Task: estimate the r²SCAN result for LaSr3O4 (space group C2/m, No. 12).
Answer: magnetization M 0.0 Bohr magnetons per atom

Task: estimate the r²SCAN result for Ca4SeS3 (space group Pm-3m).
Answer: magnetization M 0.0 Bohr magnetons per atom

Q: What does r²SCAN give for SnFe8Hf3 (space group R3m, No. 160)?
A: The magnetization M is 1.3 Bohr magnetons per atom.

Q: What does r2SCAN+rVV10 give for Sc2RuAg (space group Fm-3m)?
A: The magnetization M is 0.0 Bohr magnetons per atom.

Q: What does r²SCAN give for IrFe7 (space group P-6m2, No. 187)?
A: The magnetization M is 2.6 Bohr magnetons per atom.

Task: estimate the r²SCAN result for PdZrF6 (space group R-3).
Answer: magnetization M 0.0 Bohr magnetons per atom

Q: What does r²SCAN give for CsV4S8 (space group C2)?
A: The magnetization M is 0.0 Bohr magnetons per atom.

Task: estimate the r²SCAN result for VNb3Ta4 (space group P4/mmm, No. 123).
Answer: magnetization M 0.0 Bohr magnetons per atom

Q: What does r2SCANh give for WCa35N12Te18 (space group P1, No. 1)?
A: The magnetization M is 0.0 Bohr magnetons per atom.

Task: estimate the r²SCAN result for Os5Pt (space group C2/m).
Answer: magnetization M 0.0 Bohr magnetons per atom

Q: What does r²SCAN give for Sn8Cd4Be3TiP16 (space group I-4, No. 82)?
A: The magnetization M is 0.0 Bohr magnetons per atom.

Q: What does r²SCAN give for Be15Ge16SbP32 (space group P-4)?
A: The magnetization M is 0.0 Bohr magnetons per atom.